r²SCAN predicts that hexagonal ZrBe2 [P6/mmm, hexagonal] has a volume of 13.7 Å³/atom.